CaIr4As12 (Im-3) by r²SCAN -> calcium 3d density of states at the Fermi energy per eV per calcium atom 0.26, iridium 5d density of states at the Fermi energy per eV per iridium atom 0.21, arsenic 4s density of states at the Fermi energy per eV per arsenic atom 0.057, arsenic 4p density of states at the Fermi energy per eV per arsenic atom 0.23
Fe1 Pa1 Si2 (Pnma) by r²SCAN -> protactinium 6d density of states at the Fermi energy per eV per protactinium atom 0.34, protactinium 5f density of states at the Fermi energy per eV per protactinium atom 1.26, iron 3d density of states at the Fermi energy per eV per iron atom 0.72, silicon 3p density of states at the Fermi energy per eV per silicon atom 0.15
Bi3 Se1 Te2 (P-3m1) by r²SCAN+rVV10 -> bismuth 6s density of states at the Fermi energy per eV per bismuth atom 0.001, bismuth 6p density of states at the Fermi energy per eV per bismuth atom 0.025, tellurium 5s density of states at the Fermi energy per eV per tellurium atom 0.003, tellurium 5p density of states at the Fermi energy per eV per tellurium atom 0.008, selenium 4p density of states at the Fermi energy per eV per selenium atom 0.004
La1 Mn5 Si3 (Cmcm) by r²SCAN -> lanthanum 5d density of states at the Fermi energy per eV per lanthanum atom 0.51, lanthanum 4f density of states at the Fermi energy per eV per lanthanum atom 0.078, manganese 3d density of states at the Fermi energy per eV per manganese atom 0.70, silicon 3p density of states at the Fermi energy per eV per silicon atom 0.14
Co7 Sn6 Ti4 (R-3m) by r²SCAN -> titanium 3d density of states at the Fermi energy per eV per titanium atom 0.73, cobalt 3d density of states at the Fermi energy per eV per cobalt atom 0.51, tin 5s density of states at the Fermi energy per eV per tin atom 0.017, tin 5p density of states at the Fermi energy per eV per tin atom 0.10
YHfNi2Al4 (Amm2) by r²SCAN -> yttrium 4d density of states at the Fermi energy per eV per yttrium atom 0.32, hafnium 5d density of states at the Fermi energy per eV per hafnium atom 0.65, nickel 3d density of states at the Fermi energy per eV per nickel atom 0.20, aluminum 3p density of states at the Fermi energy per eV per aluminum atom 0.13
BiAlSe2 (R-3m) by r²SCAN+rVV10 -> bismuth 6s density of states at the Fermi energy per eV per bismuth atom 0.017, bismuth 6p density of states at the Fermi energy per eV per bismuth atom 0.43, aluminum 3p density of states at the Fermi energy per eV per aluminum atom 0.007, selenium 4p density of states at the Fermi energy per eV per selenium atom 0.015
Ca3 N6 Np1 Pu2 (C2/m) by r²SCAN -> calcium 3d density of states at the Fermi energy per eV per calcium atom 0.030, neptunium 6d density of states at the Fermi energy per eV per neptunium atom 0.033, neptunium 5f density of states at the Fermi energy per eV per neptunium atom 0.13, plutonium 6d density of states at the Fermi energy per eV per plutonium atom 0.034, plutonium 5f density of states at the Fermi energy per eV per plutonium atom 0.41, nitrogen 2p density of states at the Fermi energy per eV per nitrogen atom 0.009
Mg5 Sc7 (Cm) by r²SCAN -> scandium 3d density of states at the Fermi energy per eV per scandium atom 0.91
Fe14 Ir1 Ru1 (Cmmm) by r²SCAN -> iron 3d density of states at the Fermi energy per eV per iron atom 0.58, ruthenium 4d density of states at the Fermi energy per eV per ruthenium atom 0.93, iridium 5d density of states at the Fermi energy per eV per iridium atom 0.51
Al1 Ga1 Rh1 (I4mm) by r²SCAN -> rhodium 4d density of states at the Fermi energy per eV per rhodium atom 0.48, gallium 4s density of states at the Fermi energy per eV per gallium atom 0.027, gallium 4p density of states at the Fermi energy per eV per gallium atom 0.16, aluminum 3p density of states at the Fermi energy per eV per aluminum atom 0.13
LaYIr2Ga2 (P-3m1) by r²SCAN -> lanthanum 5d density of states at the Fermi energy per eV per lanthanum atom 0.52, lanthanum 4f density of states at the Fermi energy per eV per lanthanum atom 0.089, yttrium 4d density of states at the Fermi energy per eV per yttrium atom 0.53, iridium 5d density of states at the Fermi energy per eV per iridium atom 0.43, gallium 4s density of states at the Fermi energy per eV per gallium atom 0.051, gallium 4p density of states at the Fermi energy per eV per gallium atom 0.48
Al1 Se8 Ti4 (F-43m) by r²SCAN -> aluminum 3p density of states at the Fermi energy per eV per aluminum atom 0.018, titanium 3d density of states at the Fermi energy per eV per titanium atom 0.52, selenium 4p density of states at the Fermi energy per eV per selenium atom 0.031
Ga1 Ti6 Zn5 (Cmmm) by r²SCAN -> titanium 3d density of states at the Fermi energy per eV per titanium atom 1.08, zinc 3d density of states at the Fermi energy per eV per zinc atom 0.016, gallium 4s density of states at the Fermi energy per eV per gallium atom 0.010, gallium 4p density of states at the Fermi energy per eV per gallium atom 0.17
Ba3 Ga3 Zn8 (C2/m) by r²SCAN -> barium 5d density of states at the Fermi energy per eV per barium atom 0.74, zinc 3d density of states at the Fermi energy per eV per zinc atom 0.008, gallium 4s density of states at the Fermi energy per eV per gallium atom 0.028, gallium 4p density of states at the Fermi energy per eV per gallium atom 0.46
Dy1 Ge3 Ni1 (Cmmm) by r²SCAN -> dysprosium 5d density of states at the Fermi energy per eV per dysprosium atom 0.41, nickel 3d density of states at the Fermi energy per eV per nickel atom 0.28, germanium 4s density of states at the Fermi energy per eV per germanium atom 0.021, germanium 4p density of states at the Fermi energy per eV per germanium atom 0.14
Ca1 Mn8 S16 (P-3m1) by r²SCAN+rVV10 -> calcium 3d density of states at the Fermi energy per eV per calcium atom 0.096, manganese 3d density of states at the Fermi energy per eV per manganese atom 0.31, sulfur 3p density of states at the Fermi energy per eV per sulfur atom 0.22
Cu5 Pt1 (Cm) by r²SCAN -> platinum 5d density of states at the Fermi energy per eV per platinum atom 0.34, copper 3d density of states at the Fermi energy per eV per copper atom 0.11
Ga3 Ge2 Mn1 Y3 (P-62m) by r²SCAN -> yttrium 4d density of states at the Fermi energy per eV per yttrium atom 0.58, manganese 3d density of states at the Fermi energy per eV per manganese atom 0.98, gallium 4s density of states at the Fermi energy per eV per gallium atom 0.032, gallium 4p density of states at the Fermi energy per eV per gallium atom 0.15, germanium 4s density of states at the Fermi energy per eV per germanium atom 0.017, germanium 4p density of states at the Fermi energy per eV per germanium atom 0.17
Rh1 Ta3 Ti2 (C2/m) by r²SCAN -> titanium 3d density of states at the Fermi energy per eV per titanium atom 1.00, tantalum 5d density of states at the Fermi energy per eV per tantalum atom 0.82, rhodium 4d density of states at the Fermi energy per eV per rhodium atom 0.32
In1 S8 Sn3 Tl3 (R-3m) by r²SCAN+rVV10 -> thallium 6s density of states at the Fermi energy per eV per thallium atom 0.040, thallium 6p density of states at the Fermi energy per eV per thallium atom 0.50, indium 5s density of states at the Fermi energy per eV per indium atom 0.024, indium 5p density of states at the Fermi energy per eV per indium atom 0.003, tin 5s density of states at the Fermi energy per eV per tin atom 0.72, tin 5p density of states at the Fermi energy per eV per tin atom 0.043
Ag2 Mg3 Y3 (P-62m) by r²SCAN -> yttrium 4d density of states at the Fermi energy per eV per yttrium atom 1.45, silver 4d density of states at the Fermi energy per eV per silver atom 0.052
Ti5NiSb2 (I4/mcm) by r²SCAN -> titanium 3d density of states at the Fermi energy per eV per titanium atom 1.17, nickel 3d density of states at the Fermi energy per eV per nickel atom 0.58, antimony 5s density of states at the Fermi energy per eV per antimony atom 0.010, antimony 5p density of states at the Fermi energy per eV per antimony atom 0.084
Ti3 Zn7 (C2/m) by r²SCAN -> titanium 3d density of states at the Fermi energy per eV per titanium atom 1.11, zinc 3d density of states at the Fermi energy per eV per zinc atom 0.012